Ti on Al's site in wurtzite AlN in P63mc (net spin 1 μB at charge 0 and 2 μB at charge -1) was studied in DD-r2SCAN, where its mass-weighted displacement ΔQ between the charge states (0/-1) equals 1.01 amu^½ Å and its largest displacement of an atom between the charge states (0/-1) equals 0.11 Å.
the product complex of the gas-phase ligand exchange Ta(CH3)2I3 + Al(CH3)3 → Ta(CH3)3I2 + Al(CH3)2I (singlet) was studied in r2SCAN-D4//ωB97X-D3(BJ) (remark: not checked against measurements), where its enthalpy at 298 K relative to the separated reactants equals -56.5 kJ/mol.
the reaction Ir(cod)(Cp)* → Ir(cyclo[CCH2CH2CHCHCH2CH2CH])(Cp)* + H* on Ir(211) precovered with 7.7 CO per nm² (1.82 nm² cell, cod: 1,5-cyclooctadiene) was studied in r2SCAN+rVV10//rev-vdW-DF2 (remark: the same calculation in rev-vdW-DF2 missed its lab check on clean surfaces' barriers; the clean surface was searched harder than the layer; it binds differently on the clean surface), where its energy of the transition state less that on the clean surface, both relative to the gas equals 2.03 eV.
Within RPBE, P bound to a monovacancy in nickel (Ni) in Fm-3m, No. 225 (ferromagnetic, equilibrium vacancy concentration, p(P2) = 1 bar, assuming no compound formation) (remark: not checked against measurements; beyond the dilute limit, so only a formal value) is found to have a log10 of the solubility in P atoms per host atom (100 °C) of 16.1, a log10 of the solubility in P atoms per host atom (400 °C) of 7.2 and a log10 of the solubility in P atoms per host atom (800 °C) of 3.2.
A hafnium–fluorine defect pair (HfAl–FO) in α-alumina in R-3c, No. 167 (charge -2, atom: F with 2 Al at 1.82 to 1.93 Å, 5 O at 2.16 to 2.36 Å and 1 Hf at 2.18 Å, part of the defect) was studied in r2SCAN ΔSCF (remark: such values missed their lab check, which had only other elements), where its core-level F 1s binding-energy shift (relative to F on O's site at charge +1) equals -4.34 eV, its initial-state part of the F 1s shift (relative to F on O's site at charge +1) equals -4.14 eV and its final-state (screening) part of the F 1s shift (relative to F on O's site at charge +1) equals -0.20 eV.
adsorbed AlCp(CH3CH(CH2)CH3)2 on the Al–Ru-terminated (110) surface of RuAl was studied in optB88-vdW//rev-vdW-DF2 (remark: the same calculation in rev-vdW-DF2 missed its lab check on binding energies; an adsorbate's ring lies on the surface, and has nearly left its metal), where its harmonic free energy of adsorption at 10 Pa (200 °C) equals -1.65 eV, its harmonic free energy of adsorption at 10 Pa (300 °C) equals -1.29 eV and its harmonic free energy of adsorption at 10 Pa (400 °C) equals -0.94 eV.
Within r2SCAN, a Si vacancy near the nitrided SiO2/4H-SiC interfaces on both polar faces (0.6 Å into the 4H-SiC from interface 1, the Si face, (0001), of 4H-SiC against nitrided SiO2, at a site bonded to 3 C + 1 N) (remark: one site in one model; the defect moves or rebonds away from this site; the same calculation in HSE06 missed its lab check) is found to have an effective correlation energy U (charge +1) of 0.56 eV.
the wet-etch reaction in which aqueous HF2⁻ breaks the Si-Si bond of silicon modeled as a SiH(SiH3)2-SiH3 cluster (with 6 extra explicit water molecules and 1 M etchant, via an associative route) was studied in r2SCAN-D4/SMD//B3LYP-D4 (remark: this method missed its lab check; the change with temperature is unreliable; rough, as its top isn't a saddle), where its log10 of the Eyring rate per bond in s⁻¹ (80 °C, 1 mol/L of etchant) equals -8.6.
the equilibrium [GeF2(H2O)](aq) + F⁻(aq) ⇌ [GeF3]⁻(aq) + H2O was studied in DLPNO-CCSD(T)/CBS//B3LYP-D4 plus ωB97M-V/SMD solvation with no outer waters (remark: the same calculation in ωB97M-V/SMD missed its lab check; the method's mean absolute error on like measurements is 9.5 log units), where its log10 of the binding constant at 25 °C equals 20.0.
Within DD-r2SCAN, a vacancy–silicon defect pair (VB–SiB) in c-boron arsenide (most favourable atomic arrangement for each defect charge) (remark: not checked against measurements) is found to have a lowest principal value of the elastic dipole (positive if it expands the crystal) (charge -1, Fermi level at the valence band top) of 2.9 eV, a middle principal value of the elastic dipole (positive if it expands the crystal) (charge -1, Fermi level at the valence band top) of 12.8 eV and a highest principal value of the elastic dipole (positive if it expands the crystal) (charge -1, Fermi level at the valence band top) of 14.5 eV.
Within rev-vdW-DF2, the band of the bend of CH bonded to two O (the lower in wavenumber of 2 such; one mode per cell) at the reacting site after the step O-HfCl3* + HCOOH → O-HfCl2(O2CH)* + HCl (earlier: HfCl4 binds at O-H and loses Cl as HCl) on (101)-oriented alpha-cristobalite SiO2 with 4.9 Q3 Si-OH surface sites per nm² (simulation cell of 1.6 nm²) (remark: not checked against measurements; the product may have lower forms) is found to have an infrared intensity (per cell, field normal to the surface) of 0.3 km/mol.
Within rev-vdW-DF2//r2SCAN+rVV10, the ligand transfer F* + Al(C2H5)3 → C2H5* + AlF(C2H5)2, which hands C2H5 to a top Hf atom (originally bonded to 6 F) on amorphous form of HfF4 (cell area 1.39 nm²) (remark: r2SCAN+rVV10 missed its lab check on barriers; a higher saddle may lie on the way; a lower path may exist; one site of one small amorphous model) is found to have an activation barrier (from the adsorbed state) of 0.31 eV, a transition-state energy (relative to the separated reactants) of -0.85 eV and a reverse barrier (from the adsorbed products) of 0.68 eV.
Within ωB97M-V//ωB97X-D3(BJ), an intermediate of the gas-phase ligand exchange PtH(CH3)(cod) + AlH3 → PtH2(cod) + AlH2(CH3) (singlet, with both the old and the new bonds; cod: 1,5-cyclooctadiene) (remark: not checked against measurements) is found to have an enthalpy at 298 K relative to the separated reactants of -98.1 kJ/mol.
An O atom (bonded to 1 In and 2 Ga; 3.57 Å from the defect) at an O vacancy (charge +2; the missing O was bonded to 1 In and 2 Ga; nearest metals Ga at 2.1 Å, In at 2.1 Å, Ga at 2.6 Å, Ga at 3.0 Å and In at 3.5 Å) in amorphous In-Ga-Zn oxide (In:Ga:Zn = 1:4:1) was studied in r2SCAN (remark: not checked against measurements; a learned potential made the glass; without the cell's charged background, about 0.2 eV higher per unit of positive charge; with the core hole its sign may differ), where its initial-state O 1s binding-energy shift (relative to its element's mean in the defect-free film) equals -0.20 eV and its initial-state O 1s binding-energy shift (relative to the same atom without the defect) equals -0.15 eV.
Within rev-vdW-DF2, Nb substituting for one Si atom at a depth of 1.9 Å in Co/Si-terminated CoSi2(110) is found to have a height of Nb above the clean surface's top atoms of -1.78 Å, a displacement of Nb from the lattice site of 0.09 Å, a distance from Nb to the nearest Co of 2.33 Å, a distance from Nb to the nearest Si of 2.70 Å, a Bader charge of Nb of 1.14 e and a largest displacement of a host atom of 0.19 Å.
Within DD-RSH-CAM, potassium at the magnesium position (KMg) in ordered Mg0.5Zn0.5O in Pmc21, No. 26 (ordered alloy) (remark: this method missed its lab check on levels) is found to have a zero phonon line (electron capture at charge 0) of 3.20 eV, a relaxation energy (electron capture at charge 0) of 1.21 eV, a mean phonon energy (electron capture at charge 0) of 49 meV, a lower bound on the Huang Rhys factor (electron capture at charge 0) of 24.7, a classical barrier to nonradiative capture (electron capture at charge 0) of 0.81 eV and an emission peak if radiative (electron capture at charge 0) of 1.99 eV.